DFT results

Compound  Symmetry  System  Functional  Remark  Result
single Ir atom adsorbed at an A-type, square-microfaceted step of Co(0001)  -  -  r2SCAN+rVV10  -  adatom energy at the step bottom relative to the terrace -0.944 eV
vacancy on an O site in an Mo(110)/a-SiO2/Mo(110) stack enriched by 1.8 O atoms per square nanometre  -  in a-SiO2, 3.6 Å from the outermost atomic plane of the electrode at interface 1, coordinated by 2 Si, 8.9×10¹³ cm⁻²  LAK  one site in one model  Bader electron transfer from the defect to the electrode 0.01
reaction Ru(cymene)(chd)* → Ru(cyclo[C(C(CH3)2)CHCHC(CH3)CHCH])(chd)* + H* on Ru(0001) precovered with 10.1 H per nm²  -  1.59 nm² cell, chd: 1,3-cyclohexadiene, cymene: p-cymene  r2SCAN+rVV10//rev-vdW-DF2  the same calculation in rev-vdW-DF2 missed its lab check on clean surfaces' barriers; the search may have missed a lower arrangement of the layer; any barrier to entering the layer is left out  E_TS relative to the gas-phase reactant -1.57 eV
single Ca atom on unsupported 1H-phase WS2 monolayer with a W vacancy and three of the S atoms bonded to it also missing, cut from the upper face  -  relaxed adsorption geometry, approach from above, periodic sheet of 77 atoms  HSE06+rVV10 on r2SCAN+rVV10 geometries  -  ε_HOMO relative to E_vac on the atom's side -5.61 eV; LUMO level, with the atom-side vacuum level as zero -4.65 eV
adsorbed NH2 on Mo(110) with preadsorbed N(CH3)2 at 2.7 per nm²  -  1.12 nm² surface supercell  rev-vdW-DF2  this method missed its lab check on clean surfaces  energy of formation from NH3(g) and H2(g) -1.21 eV; ΔΔE_ads vs. clean surface (positive = weaker binding) 0.03 eV
AlCl3-adsorbed hydroxylated m-HfO2 (-111) surface, 2.3 bridging and 2.3 terminal OH groups/nm²  -  associative (non-dissociative) adsorption at 0.76 nm⁻²  r2SCAN+rVV10  -  Q_Bader(adsorbate), net 0.14 e; adsorption-induced vacuum level shift 1.10 eV
HZO  Pc, monoclinic  defect pair of substitutional Al on the Hf site and a H interstitial defect, polar orthorhombic phase, alternating Hf and Zr (001) layers, charge state -2, C1 symmetry  PBEsol at r2SCAN's lattice  -  d(H–Zr) at the defect (96-atom host supercell, 1 k-point) 1.982 Å
the gas-phase abstraction AlF3 + H → AlF2 + HF  -  -  PW6B95-D3(BJ)//ωB97X-D3(BJ)  -  molar reaction enthalpy Δ_rH at T = 298 K 75.1 kJ mol⁻¹
amorphous WO3 with an OH density of 4.1 nm⁻², as a model of native W oxide  -  reaction O-H* + Hf(MeCp)2Me2 → O-Hf(MeCp)2Me* + CH4 (Hf(MeCp)2Me2 = dimethylbis(methylcyclopentadienyl)hafnium), 1.46 nm² surface unit cell  ωB97M-V//r2SCAN+rVV10  r2SCAN+rVV10 missed its lab check on barriers; one patch of a glass that a learned potential made  apparent activation energy relative to the separated reactants -0.65 eV
Al vacancy on Al/Mo-terminated A15 Mo3Al(100)  -  ideal surface with the energetically preferred termination  GGA-PBEsol  not checked against measurements; this ideal face wouldn't be stable in equilibrium  effective formation energy E_f,eff at T = 300 °C, referenced to the stoichiometric bulk 2.42 eV
bare TiN(100)  -  Si atom (in H9NSi3; bonded to 2 H and N, and to N of the surface) of reacted trisilylamine (rearranged), coverage 0.86 per nm²  r2SCAN on r2SCAN+rVV10 geometries  other products may be lower  ground-state q_Bader(Si) 2.83 e; Bader charge of Si with the core hole (hole charge included) 2.23 e; Bader electrons gained by the adsorbate upon core-hole creation (overestimates the charge transfer) 0.77
palladium silicide  P-62m, hexagonal  self-supporting film (orientation (11-20), thickness 0.32 nm), asymmetrically terminated film of 5 atomic planes, Pd outermost on the top side, with the next Pd plane 0.44 Å below the cut  RPBE on rescaled r2SCAN geometries  not checked against measurements  E − E_bulk per atom at 0 K 0.664 eV per atom; energy relative to bulk, normalised to the nominal surface area (T = 0 K) 1.19 J m⁻²
sapphire (aluminum oxide)  -  defect pair of substitutional C on the O site and a H interstitial defect, charge +3, C1 symmetry, local vibrational mode: the highest of 4, mainly a stretch of C-H  r²SCAN  -  fraction of the mode's kinetic energy localized on the defect's H atom 0.93; fraction of the mode's kinetic energy localized on the defect's C atom 0.07; angle between the c axis and the displacement of the defect H atom 70 deg
Si(111) slab with H atoms on the remaining surface sites  -  band of the scissor of PH2 bonded to Si (one mode per cell) at the reacting site after the step PH3(g) → PH2* + H* (at two neighbouring top atoms (bare Si and bare Si)), 1.2 nm² supercell  GGA-PBEsol  not checked against measurements; the product may have lower forms; rough, from few k-points  I_IR per cell (in-plane, x + y) 5.8 km/mol
HF2⁻-mediated Si–Ge bond scission in the SiGe model cluster SiH(GeH3)(SiH3)-GeH3 in water  -  associative pathway, 3 additional explicit waters, etchant concentration 1 mol/L  ωB97M-V/C-PCM//B3LYP-D4  this method missed its lab check; the change with temperature is unreliable; ωB97M-V's barriers for Ge and SiGe are far above those from measured etch rates  log₁₀(k_TST/s⁻¹) per bond (80 °C, [etchant] = 1 M) -3.9
amorphous InGaZnO4 generated with a cooling rate of 270 K/ps  -  Zn atom (bonded to 5 O; 2.51 Å from the defect) at interstitial H (charge +1; as a hydroxyl; nearest metals Zn at 2.4 Å, Zn at 2.5 Å, Zn at 2.6 Å, Ga at 2.6 Å and In at 2.6 Å)  r²SCAN  not checked against measurements; a learned potential made the glass; without the cell's charged background, about 0.2 eV higher per unit of positive charge; with the core hole its sign may differ  ΔE_B(Zn 1s, initial state) with respect to the pristine-film Zn average -0.06 eV; initial-state zinc 1s core-electron binding energy minus that of the same atom without the defect 0.29 eV
aqueous cleavage of the Si-O bond of SiH(SiH3)2-OH (a cluster model of silicon) by F⁻  -  associative pathway, 3 additional explicit waters, etchant concentration 1 mol/L  ωB97M-V/SMD//B3LYP-D4  this method missed its lab check  ΔE‡_elec(gas) contribution to ΔG‡ (25 °C) -22.7 kJ mol⁻¹; continuum solvation contribution to the Gibbs energy of activation at 25 °C 47.7 kJ mol⁻¹; ΔZPE term of the free-energy barrier ΔG‡ at 25 °C -0.1 kJ mol⁻¹; thermal enthalpy part of the Gibbs energy barrier at 25 °C -4.1 kJ mol⁻¹; entropy correction (-TΔS) to the Gibbs activation energy at 25 °C 62.7 kJ mol⁻¹
2H-aluminum nitride  -  substitutional B on the Al site, total magnetic moment 1 μB for q = +1 and 0 μB for q = 0  r²SCAN  such energies were too low in their lab check  E_em for electron capture at q = +1 (vertical, if radiative) 3.47 eV; vertical excitation energy from the VBM to the defect level, initial charge state +1 1.44 eV
rhombohedral indium monoselenide  -  Ru interstitial defect  DD-RSH-CAM  a lower state may be missing; this method missed its lab check on levels  luminescence band width at 300 K for capture of an electron by the defect with charge +1 0.28 eV
reaction Co(EtCp)2* → Co(cyclo[C(CHCH3)CHCHCHCH])(EtCp)* + H* on Al/Co-terminated CoAl(110) precovered with 1.9 CH3CH(CH2)CH3 per nm²  -  1.6 nm² surface supercell  harmonic transition-state theory on r2SCAN+rVV10//rev-vdW-DF2  the same calculation in rev-vdW-DF2 missed its lab check on clean surfaces' barriers; the energy of spin polarization is rev-vdW-DF2's; the program warned about an electronic state; the slab's lower magnetic state isn't used; may be too fast, as any rise to the separated fragments isn't counted  log₁₀ of the forward rate constant k_f (s⁻¹) at 200 °C 6.7; log₁₀ of the forward rate constant k_f (s⁻¹) at 300 °C 7.8; log₁₀ of the forward rate constant k_f (s⁻¹) at 400 °C 8.7
reaction in which H2O2 in water oxidizes the germanium–silicon bond of the SiGe model cluster Ge(SiH3)(OH)2-SiH3  -  3 further explicit waters, etchant at 1 mol/L, a second alternative to the lowest path found, multistep oxidation  PBE0-D3(BJ)/SMD//B3LYP-D4  this method missed its lab check; ωB97M-V's barriers for Ge and SiGe are far above those from measured etch rates  largest free energy barrier at 25 °C measured from the reactants or any preceding minimum 84.3 kJ mol⁻¹
single Ru atom adsorbed at the B step edge (triangular microfacet) of Cu(111)  -  -  transition-state theory on PBEsol with r2SCAN+rVV10's prefactor  the same calculation in r2SCAN+rVV10 missed its lab check on barriers; the adatom is metastable, as it's lower once it enters or rearranges the surface  rate constant k(25 °C) per path for descent of the step by hopping 0.00062 s⁻¹; rate constant k(100 °C) per path for descent of the step by hopping 0.81 s⁻¹; rate constant k(250 °C) per path for descent of the step by hopping 2900 s⁻¹; rate constant k(400 °C) per path for descent of the step by hopping 270000 s⁻¹
h-boron nitride  -  substitutional Ru on the B site  DD-RSH-CAM  a charge may not be stable  maximum stable charge state 2 e
CaPdCd  Pnma, orthorhombic  DFT-r2SCAN optimised structure, b_0 < a_0 < c_0  PBEsol + Boltzmann transport with a constant mean free path  the same calculation in r2SCAN missed its lab check  apparent carrier concentration from the magnitude of the mean Hall coefficient at 295 K 4.12 ×10²² cm⁻³; Hall mobility at 295 K normalized to a 1 nm mean free path 0.970 cm²/(V s)
beta-silicon nitride  -  defect pair of substitutional C on the Si site and substitutional Ti on the Si site, charge state 0, Cs symmetry  RPBE at r2SCAN's lattice  -  mean separation of the defect's carbon atom from 2 neighbouring nitrogen atoms 1.493 Å
CaCu5  P6/mmm  r2SCAN structure  LAK + Boltzmann transport with a constant mean free path  the same calculation in r2SCAN missed its lab check  ordinary R_H (B ∥ a, B → 0, 295 K) -0.833 ×10⁻¹⁰ m³/C; 295 K low-field ordinary Hall coefficient (B along c, electrons negative, holes positive) -2.41 ×10⁻¹⁰ m³/C; ordinary R_H at 295 K (low-field limit, directional average, negative if electron-like) -1.36 ×10⁻¹⁰ m³/C
HCOOH* → HCO* + OH* on Ir(111) precovered with 11.6 F atoms/nm²  -  1.03 nm² surface supercell  harmonic transition-state theory on rev-vdW-DF2  this method missed its lab check on clean surfaces' barriers  log₁₀ of the forward rate constant k_f (s⁻¹) at 200 °C 5.9; log₁₀ of the forward rate constant k_f (s⁻¹) at 300 °C 7.0; log₁₀ of the forward rate constant k_f (s⁻¹) at 400 °C 7.8; log10 of the site-normalized backward rate constant in s⁻¹ at unit coverages, 300 °C 9.8
RhAl-on-RhAl(110) thermal ALD (Al/Rh-terminated starting surface, Rh(CH2CHCH2)3 pulse then Al(CH3)3 pulse)  -  doses: 10 Pa for 2 s then 100 Pa for 10 s, with 5 s purges  a mean-field microkinetic model on rev-vdW-DF2 (worse than guessing on published processes)  this model missed its lab check; the model has no sink for the precursor's carbon, so any that stays limits growth; the cycles deposit an excess of the co-reactant's metal, with solid C favoured; the co-reactant alone keeps depositing its own metal  net number of Al atoms deposited per unit area per cycle at 400 °C 13 atoms/nm²; net number of Rh atoms deposited per unit area per cycle at 400 °C 0.00 atoms/nm²
SiMe3(OMe) adsorbed on hydroxylated monoclinic ZrO2(-111), with 4.5 bridging OH per nm²  -  associative (non-dissociative) adsorption at 0.75 nm⁻²  RPA+rSE@PBEsol//r2SCAN+rVV10  not checked against measurements; a bond of the surface opens  binding energy to the surface (negative if bound) -1.00 eV
reaction MoF6(g) + 7 SiH2Cl2(g) → MoSi2(s) + 7/2 SiCl4(g) + 3/2 SiF4(g) + 7 H2(g)  -  -  ωB97M(2) with measured sublimation enthalpies and rev-vdW-DF2's formation energy of the solid  the same calculation in ωB97M-V missed its lab check  enthalpy of reaction at 298 K -10.02 eV
hydrogen interstitial defect in a-Ga-Zn-O, Ga/Zn = 2/1  -  sample #8 (168 atoms), Fermi level at the CBM, relative to ½H2  HSE06 (relaxed in HSE06)  a learned potential made the glass; not checked against measurements; includes a lasting rearrangement of the glass  lowest formation energy over all sites for a hydroxyl next to two trapped electrons at charge -1 -0.17 eV
interstitial H in amorphous Ga-Zn oxide (Ga:Zn = 1:2)  -  mean over sites, Fermi level at the conduction band minimum, against ½H2  HSE  a learned potential made the glass; not checked against measurements; some of its traps are shallow in r2SCAN, and may ionise in a larger cell  formation energy in charge state -1 0.37 eV